Simulation summary

When Hf₃Zr₃GaBi₂ (#189) is calculated with AM05, the density of states N(E) averaged over approximately EF ± 0.4 eV is 0.425 states/eV per atom.

We ran HSE06 on Co₃PtAl₄ (#123) and found that its density of states N(E) averaged over approximately EF ± 0.4 eV is 0.251 states/eV per atom.

We ran r2SCAN on the Fe_{Co} defect in CoTe (#129) (substituted fraction x = 1/16) and found that its density of states N(E) averaged over approximately EF ± 0.4 eV is 0.714 states/eV per atom, its electron spin polarization in an energy window around EF is -19.34 %, its net μ_spin per cell is 30.2 μB and its maximum site-projected spin moment is 3.015 μB.

We ran PBEsol on a neutral Sn vacancy in SnSb11 (P3m1) (48-atom cell) and found that its density of states N(E) averaged over approximately EF ± 0.4 eV is 0.383 states/eV per atom.

We ran SOGGA on a neutral Ti vacancy (site 3 of 4) in HfTi7N8 (Cmmm) (32-atom cell) and found that its density of states N(E) averaged over approximately EF ± 0.4 eV is 0.365 states/eV per atom.

We ran r2SCAN+SOC on As substituting for P in Y2PTe (R-3m) (25% As) and found that its density of states N(E) averaged over approximately EF ± 0.4 eV is 0.348 states/eV per atom.

We ran r2SCAN on the neutral V_{Sn} defect in Ag₆SnSb (#123) (supercell size: 32 atoms) and found that its density of states N(E) averaged over approximately EF ± 0.4 eV is 0.285 states/eV per atom.

When the neutral As_{P} defect in Hf₄Sb₂AsP (#164) (supercell size: 32 atoms) is calculated with v2-sregTM, the density of states N(E) averaged over approximately EF ± 0.4 eV is 0.257 states/eV per atom.